Relaxed structures from a DFT study of Mg on Zn's site at the S core of the 30° Shockley partial in ZnS (F-43m)

They can include metastable forms and reference structures, such as a clean host or a free molecule. Learned potentials proposed many of the starting structures, and made any amorphous part.

The defect in the dipole's cell (MgS288Zn287), relaxed in r2SCAN:
576
Lattice="20.4859 -18.6917 0.9476 19.2474 18.6917 -1.1336 0 0 15.2456" pbc="T T T"
Zn 12.668 9.674 -0.458
Zn 25.9 9.762 -0.526
S 12.69 12.035 -0.459
S 25.887 12.067 -0.486
S 21.556 5.833 -0.361
Zn 17.114 6.585 -0.361
Zn 23.733 6.638 -0.422
S 17.102 8.925 -0.397
S 23.712 8.955 -0.44
Zn 19.303 9.71 -0.392
S 19.313 12.045 -0.374
Zn 14.91 12.795 -0.388
Zn 21.517 12.845 -0.402
Zn 21.614 3.507 -0.276
S 21.545 15.174 -0.337
Zn 17.178 15.934 -0.301
S 24.026 -0.402 -0.073
Zn 19.61 0.388 -0.089
Zn 26.153 0.441 -0.103
Zn 12.997 0.361 -0.034
S 22.01 -3.501 0.092
Zn 17.565 -2.725 0.091
Zn 24.201 -2.741 0.116
S 15.397 -3.515 0.164
S 28.75 -3.447 0.221
Zn 28.737 -5.835 0.31
S 13.267 -6.653 0.354
Mg 11.031 -2.688 0.387
Zn 30.989 -2.781 0.541
Zn 8.845 -5.844 0.56
S 35.439 -3.548 0.627
S 8.771 -3.551 0.656
Zn 4.51 -2.705 0.745
S 31.178 -0.403 0.808
S 37.769 -0.415 0.758
Zn 35.604 0.38 0.803
S 4.578 -0.373 0.851
Zn 9.119 0.335 0.948
Zn 2.419 0.41 0.916
S 35.745 2.708 0.983
Zn 4.834 3.517 1.095
Zn 31.47 3.603 1.114
S 9.319 2.697 1.229
S 31.447 5.895 1.183
Zn 29.253 0.627 1.318
S 29.255 2.871 1.349
Zn 7.122 6.591 1.256
S 11.562 5.766 1.418
Zn 27.022 6.691 1.357
S 27.013 8.991 1.369
Zn 24.808 12.87 1.432
Zn 11.572 3.376 1.464
S 24.855 5.857 1.481
Zn 13.766 6.545 1.496
Zn 20.432 6.608 1.542
S 13.776 8.906 1.455
S 20.413 8.938 1.512
Zn 15.984 9.68 1.506
Zn 22.606 9.738 1.471
S 16.006 12.028 1.519
S 22.607 12.061 1.497
Zn 18.217 12.814 1.535
S 16.123 2.707 1.61
S 22.738 2.718 1.639
Zn 18.304 3.486 1.636
Zn 24.886 3.545 1.558
S 18.244 5.822 1.552
S 18.258 15.153 1.599
Zn 20.472 15.96 1.579
S 20.735 -0.399 1.831
S 27.325 -0.386 1.831
Zn 16.309 0.373 1.814
Zn 22.896 0.395 1.816
S 14.162 -0.415 1.874
S 23.082 -15.944 2.027
S 18.693 -3.506 2.004
S 25.359 -3.49 2.04
Zn 20.873 -2.73 1.985
Zn 18.708 -15.175 2.06
S 18.764 -12.844 2.128
S 25.375 -12.827 2.119
Zn 20.973 -12.054 2.102
S 20.988 -9.717 2.12
Zn 23.194 -8.946 2.127
S 16.558 -6.618 2.146
S 23.187 -6.601 2.091
Zn 18.745 -5.833 2.089
Zn 25.391 -5.846 2.13
Zn 27.566 -2.755 2.089
Zn 14.279 -2.735 2.079
Zn 14.413 -12.041 2.212
S 14.394 -9.735 2.249
S 27.622 -9.736 2.195
Zn 16.587 -8.937 2.166
S 29.849 -6.612 2.233
Zn 29.838 -8.987 2.285
Zn 12.169 -5.892 2.281
S 12.16 -3.612 2.315
Zn 9.97 -8.933 2.394
S 9.955 -6.634 2.445
Zn 32.074 -5.889 2.389
S 32.11 -3.524 2.449
Zn 34.352 -2.776 2.536
S 5.557 -3.507 2.645
Zn 7.763 -2.689 2.586
S 7.831 -0.382 2.741
S 34.481 -0.427 2.698
Zn 32.353 0.425 2.737
Zn 38.877 0.391 2.673
S 1.313 -0.393 2.814
Zn 5.701 0.411 2.762
Zn 34.698 3.521 2.899
S 32.482 2.734 3.003
S 5.927 2.75 3.003
Zn 8.197 3.444 3.121
Zn 30.35 6.679 3.105
S 8.219 5.814 3.172
Zn 28.118 3.64 3.268
S 28.143 5.925 3.251
Zn 10.446 6.544 3.307
S 10.455 8.918 3.257
Zn 25.903 9.768 3.285
S 25.896 12.075 3.325
S 12.763 2.663 3.411
S 14.91 5.801 3.413
Zn 17.107 6.577 3.45
Zn 23.734 6.64 3.39
S 17.1 8.92 3.415
S 23.714 8.957 3.371
Zn 12.667 9.674 3.353
Zn 19.3 9.707 3.419
S 12.69 12.035 3.352
S 19.312 12.043 3.437
Zn 14.909 12.794 3.424
Zn 21.517 12.844 3.41
S 26.009 2.745 3.469
Zn 14.95 3.45 3.493
Zn 21.614 3.508 3.536
S 21.556 5.834 3.45
S 21.542 15.173 3.477
Zn 17.178 15.933 3.511
S 19.444 2.715 3.555
S 10.93 -0.557 3.677
S 17.446 -0.399 3.736
S 24.026 -0.403 3.738
Zn 19.608 0.387 3.721
Zn 26.153 0.441 3.708
Zn 12.988 0.322 3.781
Zn 21.998 -15.168 3.936
S 22.011 -3.502 3.903
Zn 17.572 -2.725 3.905
Zn 24.201 -2.742 3.927
S 19.779 -15.965 3.959
S 22.062 -12.829 4.004
Zn 17.684 -12.053 4.041
Zn 24.281 -12.058 4.024
S 24.303 -9.71 4.037
Zn 19.884 -8.942 4.027
S 19.865 -6.61 3.997
S 26.526 -6.595 4.047
Zn 22.06 -5.84 3.99
S 15.408 -3.519 3.986
S 28.75 -3.447 4.032
S 15.48 -12.852 4.107
S 17.684 -9.728 4.066
Zn 26.52 -8.958 4.092
Zn 15.445 -5.835 4.057
Zn 28.737 -5.835 4.121
Zn 13.293 -8.965 4.169
S 13.275 -6.667 4.178
Zn 11.038 -2.74 4.222
S 11.081 -9.713 4.286
Zn 8.855 -5.835 4.368
S 35.439 -3.549 4.439
Zn 30.989 -2.781 4.352
S 8.835 -3.54 4.456
Zn 4.504 -2.705 4.564
S 31.178 -0.403 4.62
S 37.769 -0.416 4.57
Zn 35.604 0.38 4.615
S 4.58 -0.373 4.662
Zn 2.42 0.411 4.727
Zn 9.137 0.302 4.763
S 35.745 2.708 4.795
Zn 4.833 3.516 4.909
Zn 31.469 3.602 4.926
S 9.327 2.67 5.033
S 31.448 5.894 4.995
Zn 29.253 0.627 5.129
Zn 7.121 6.592 5.071
S 29.255 2.871 5.161
S 11.561 5.759 5.228
Zn 27.022 6.692 5.168
S 27.014 8.993 5.18
Zn 24.811 12.871 5.242
Zn 11.573 3.369 5.276
S 24.855 5.858 5.292
Zn 13.765 6.541 5.307
S 13.776 8.902 5.266
S 20.413 8.938 5.324
Zn 15.983 9.678 5.317
Zn 22.607 9.739 5.282
S 16.006 12.026 5.33
S 22.61 12.062 5.308
Zn 18.216 12.813 5.347
S 16.12 2.706 5.42
Zn 18.301 3.485 5.447
Zn 24.886 3.545 5.37
S 18.242 5.821 5.363
Zn 20.431 6.608 5.353
S 18.257 15.153 5.411
Zn 20.471 15.96 5.392
S 22.739 2.719 5.45
S 20.735 -0.399 5.641
S 27.325 -0.386 5.643
Zn 16.312 0.373 5.627
Zn 22.896 0.395 5.626
S 14.166 -0.413 5.691
S 23.082 -15.944 5.839
S 18.697 -3.507 5.817
Zn 20.876 -2.73 5.798
Zn 18.709 -15.175 5.871
S 18.764 -12.845 5.94
S 25.374 -12.828 5.932
Zn 20.973 -12.054 5.913
S 20.988 -9.718 5.932
Zn 23.194 -8.946 5.939
S 23.188 -6.601 5.903
Zn 18.748 -5.834 5.901
Zn 25.392 -5.846 5.942
S 25.36 -3.49 5.851
Zn 27.566 -2.755 5.901
Zn 14.265 -2.73 5.879
Zn 14.414 -12.045 6.025
S 27.622 -9.736 6.008
Zn 16.589 -8.939 5.978
S 16.562 -6.62 5.96
S 29.849 -6.613 6.045
S 14.397 -9.74 6.064
Zn 29.837 -8.988 6.097
Zn 12.162 -5.873 6.083
S 12.132 -3.588 6.082
Zn 9.972 -8.93 6.205
Zn 32.074 -5.89 6.201
S 9.955 -6.631 6.255
S 32.11 -3.524 6.261
Zn 34.351 -2.776 6.347
S 5.576 -3.506 6.45
Zn 7.791 -2.692 6.382
S 34.48 -0.427 6.509
Zn 32.352 0.425 6.548
Zn 38.878 0.391 6.484
S 1.314 -0.393 6.625
S 7.836 -0.387 6.555
Zn 5.707 0.406 6.572
Zn 34.698 3.519 6.711
S 5.931 2.746 6.814
S 32.482 2.733 6.815
Zn 8.204 3.429 6.926
Zn 30.351 6.681 6.916
S 8.221 5.804 6.981
Zn 28.119 3.642 7.079
S 28.144 5.926 7.062
Zn 10.447 6.539 7.117
S 10.454 8.915 7.067
Zn 25.904 9.769 7.097
S 25.898 12.076 7.136
S 12.766 2.667 7.224
S 14.91 5.802 7.225
Zn 23.734 6.64 7.201
S 17.1 8.92 7.226
S 23.715 8.958 7.182
Zn 12.667 9.672 7.164
Zn 19.301 9.708 7.23
S 12.69 12.033 7.163
S 19.314 12.043 7.248
Zn 14.909 12.794 7.235
Zn 21.519 12.845 7.221
S 26.009 2.746 7.28
Zn 14.953 3.451 7.304
Zn 21.613 3.508 7.347
S 21.556 5.834 7.261
Zn 17.108 6.578 7.261
S 21.549 15.174 7.286
Zn 17.176 15.933 7.322
S 19.443 2.715 7.366
S 10.93 -0.539 7.494
S 17.448 -0.4 7.548
S 24.027 -0.402 7.549
Zn 19.609 0.387 7.533
Zn 26.153 0.441 7.519
Zn 12.991 0.326 7.596
Zn 21.998 -15.168 7.749
S 22.013 -3.502 7.715
Zn 17.565 -2.726 7.712
Zn 24.203 -2.741 7.738
S 19.779 -15.965 7.771
S 22.062 -12.83 7.816
Zn 24.281 -12.058 7.837
S 24.303 -9.71 7.849
Zn 19.885 -8.943 7.839
S 19.867 -6.611 7.809
Zn 22.061 -5.84 7.802
S 15.399 -3.518 7.787
S 28.75 -3.447 7.844
S 15.481 -12.855 7.92
Zn 17.685 -12.054 7.853
S 17.686 -9.729 7.879
Zn 26.519 -8.958 7.905
S 26.525 -6.595 7.859
Zn 15.444 -5.834 7.866
Zn 28.737 -5.835 7.933
Zn 13.291 -8.957 7.977
S 13.271 -6.657 7.979
Zn 11.033 -2.727 8.008
S 11.082 -9.711 8.097
Zn 8.857 -5.833 8.179
Zn 30.989 -2.781 8.164
S 8.838 -3.539 8.266
S 35.438 -3.549 8.25
Zn 4.515 -2.706 8.369
S 31.177 -0.403 8.431
S 37.768 -0.416 8.381
Zn 35.603 0.379 8.426
S 4.582 -0.374 8.473
Zn 2.423 0.41 8.538
Zn 9.14 0.301 8.591
S 35.745 2.708 8.607
Zn 4.837 3.514 8.719
Zn 31.469 3.603 8.737
S 9.328 2.672 8.847
S 31.447 5.896 8.807
Zn 29.253 0.628 8.941
Zn 7.124 6.586 8.879
S 29.255 2.872 8.972
S 11.562 5.759 9.04
Zn 27.022 6.693 8.979
S 27.014 8.993 8.992
Zn 11.575 3.369 9.089
S 24.856 5.859 9.103
Zn 13.765 6.541 9.119
S 13.776 8.903 9.077
S 20.414 8.939 9.135
Zn 15.983 9.678 9.128
Zn 22.608 9.74 9.094
S 16.006 12.026 9.141
S 22.611 12.063 9.119
Zn 24.812 12.872 9.053
S 16.122 2.708 9.231
Zn 24.887 3.546 9.181
S 18.243 5.822 9.174
Zn 20.432 6.609 9.165
Zn 18.216 12.814 9.157
S 18.257 15.153 9.221
Zn 20.471 15.96 9.199
S 22.739 2.719 9.261
Zn 18.303 3.486 9.258
Zn 16.316 0.374 9.439
Zn 22.897 0.396 9.438
S 14.171 -0.412 9.503
S 20.736 -0.398 9.453
S 27.325 -0.386 9.454
S 23.084 -15.945 9.65
S 18.697 -3.506 9.623
Zn 20.875 -2.729 9.607
Zn 18.708 -15.175 9.683
S 25.375 -12.83 9.742
Zn 20.973 -12.054 9.725
S 20.988 -9.717 9.744
S 23.188 -6.601 9.715
Zn 18.747 -5.834 9.711
S 25.36 -3.49 9.664
Zn 27.566 -2.755 9.712
Zn 14.266 -2.728 9.685
S 18.764 -12.845 9.752
Zn 14.413 -12.043 9.835
S 27.622 -9.739 9.818
Zn 16.588 -8.938 9.788
Zn 23.194 -8.945 9.751
S 16.561 -6.62 9.769
Zn 25.391 -5.846 9.753
S 14.396 -9.737 9.872
Zn 29.837 -8.989 9.907
S 29.849 -6.614 9.856
Zn 12.162 -5.87 9.89
S 12.132 -3.585 9.866
Zn 9.972 -8.929 10.017
Zn 32.074 -5.89 10.012
S 9.956 -6.629 10.068
S 32.11 -3.525 10.072
Zn 34.351 -2.777 10.158
Zn 7.793 -2.688 10.192
S 5.578 -3.506 10.26
S 34.48 -0.427 10.321
Zn 38.876 0.392 10.294
S 1.312 -0.393 10.433
S 7.838 -0.387 10.377
Zn 5.711 0.404 10.383
Zn 32.352 0.425 10.36
Zn 34.698 3.521 10.522
S 5.932 2.746 10.625
S 32.482 2.734 10.626
Zn 8.206 3.428 10.739
Zn 30.35 6.682 10.728
S 8.222 5.804 10.792
Zn 28.118 3.642 10.89
S 28.144 5.926 10.873
Zn 10.447 6.541 10.928
S 10.455 8.917 10.878
Zn 25.904 9.769 10.908
S 25.898 12.076 10.948
S 12.767 2.668 11.037
S 14.911 5.804 11.036
Zn 23.735 6.641 11.012
S 17.1 8.921 11.037
S 23.716 8.958 10.994
Zn 12.667 9.673 10.975
Zn 19.301 9.708 11.041
S 12.69 12.034 10.975
Zn 14.909 12.794 11.046
Zn 21.517 12.844 11.031
S 26.009 2.746 11.092
Zn 14.954 3.453 11.116
S 21.557 5.835 11.072
Zn 17.109 6.579 11.073
S 19.313 12.043 11.059
S 21.543 15.173 11.095
Zn 17.178 15.934 11.133
S 19.445 2.716 11.176
Zn 21.615 3.509 11.158
S 10.931 -0.537 11.287
Zn 19.612 0.389 11.344
Zn 26.153 0.441 11.331
S 17.451 -0.398 11.36
S 24.026 -0.402 11.361
Zn 12.993 0.326 11.406
S 22.01 -3.501 11.526
Zn 17.572 -2.724 11.52
S 19.779 -15.965 11.582
Zn 21.998 -15.168 11.558
S 22.063 -12.829 11.627
Zn 24.281 -12.058 11.646
S 19.865 -6.61 11.62
Zn 22.06 -5.839 11.613
S 15.408 -3.517 11.588
Zn 24.201 -2.741 11.55
S 15.48 -12.852 11.731
Zn 17.684 -12.053 11.664
S 17.685 -9.727 11.69
S 24.304 -9.71 11.66
Zn 26.52 -8.959 11.714
Zn 19.884 -8.942 11.65
S 26.526 -6.595 11.67
Zn 15.445 -5.833 11.676
Zn 28.737 -5.836 11.744
S 28.75 -3.447 11.655
Zn 13.291 -8.958 11.785
S 13.272 -6.658 11.784
Zn 11.04 -2.728 11.794
S 11.081 -9.71 11.908
Zn 8.857 -5.83 11.991
Zn 30.989 -2.781 11.975
S 8.842 -3.536 12.079
S 35.439 -3.549 12.061
Zn 4.506 -2.705 12.173
S 31.177 -0.403 12.243
S 37.769 -0.415 12.192
Zn 35.604 0.38 12.237
S 4.575 -0.374 12.279
Zn 2.417 0.411 12.347
Zn 9.175 0.303 12.434
S 35.745 2.708 12.418
Zn 4.835 3.516 12.528
Zn 31.469 3.603 12.549
S 31.447 5.896 12.618
S 9.332 2.676 12.662
Zn 7.123 6.59 12.687
Zn 29.253 0.628 12.752
S 29.255 2.872 12.783
Zn 27.023 6.693 12.791
S 27.015 8.994 12.803
Zn 11.579 3.376 12.902
S 11.563 5.766 12.851
S 24.856 5.859 12.915
Zn 13.767 6.545 12.93
S 13.777 8.906 12.888
S 20.413 8.939 12.946
Zn 15.984 9.68 12.94
Zn 22.606 9.738 12.904
S 22.607 12.061 12.93
Zn 24.808 12.868 12.864
S 16.126 2.712 13.042
Zn 24.887 3.546 12.992
S 18.245 5.824 12.985
Zn 20.433 6.609 12.976
S 16.007 12.028 12.952
Zn 18.217 12.815 12.969
S 18.258 15.154 13.032
Zn 20.472 15.96 13.011
S 22.739 2.719 13.073
Zn 18.307 3.489 13.069
Zn 16.319 0.38 13.249
Zn 22.896 0.396 13.25
S 14.174 -0.405 13.316
S 20.736 -0.398 13.265
S 27.325 -0.386 13.265
S 18.693 -3.505 13.438
Zn 20.873 -2.729 13.42
S 23.082 -15.944 13.461
Zn 18.708 -15.175 13.494
Zn 20.973 -12.054 13.536
S 23.187 -6.601 13.526
Zn 18.745 -5.832 13.523
S 25.359 -3.49 13.474
Zn 27.566 -2.755 13.523
Zn 14.289 -2.722 13.486
S 18.764 -12.844 13.563
S 25.375 -12.828 13.553
Zn 14.413 -12.041 13.646
S 20.988 -9.717 13.555
S 27.622 -9.736 13.628
Zn 16.587 -8.936 13.6
Zn 23.194 -8.945 13.562
S 16.559 -6.617 13.581
Zn 25.391 -5.846 13.564
S 12.162 -3.586 13.639
S 14.394 -9.734 13.683
Zn 29.838 -8.988 13.718
S 29.849 -6.613 13.667
Zn 12.167 -5.871 13.695
Zn 9.972 -8.926 13.828
Zn 32.074 -5.889 13.823
S 9.957 -6.625 13.881
S 32.11 -3.524 13.883
Zn 34.352 -2.776 13.97
Zn 7.767 -2.696 13.997
S 5.559 -3.509 14.067
S 34.481 -0.427 14.132
Zn 38.877 0.392 14.107
S 1.313 -0.392 14.246
S 7.814 -0.391 14.178
Zn 5.691 0.411 14.19
Zn 32.352 0.425 14.171
Zn 34.698 3.522 14.333
S 5.929 2.749 14.436
S 32.482 2.734 14.437
Zn 8.201 3.441 14.546
Zn 30.35 6.681 14.539
S 8.22 5.813 14.602
Zn 28.118 3.641 14.702
S 28.143 5.926 14.685
Zn 10.447 6.544 14.74
S 10.455 8.919 14.69
S 12.782 2.699 14.849
S 14.917 5.815 14.848
S 26.009 2.746 14.903
Zn 14.968 3.469 14.928
S 10.908 -0.416 15.041
S 19.444 2.715 14.989
S 17.448 -0.399 15.172
S 19.779 -15.965 15.393
Zn 21.998 -15.168 15.37
S 22.063 -12.829 15.438
S 19.864 -6.61 15.431
Zn 22.059 -5.84 15.424
S 15.48 -12.852 15.541
Zn 17.684 -12.052 15.475
Zn 24.281 -12.058 15.458
S 17.684 -9.727 15.501
S 24.304 -9.71 15.471
Zn 26.52 -8.958 15.526
Zn 19.883 -8.942 15.461
S 26.526 -6.595 15.481
Zn 15.442 -5.831 15.489
Zn 13.29 -8.955 15.598
S 11.081 -9.711 15.719
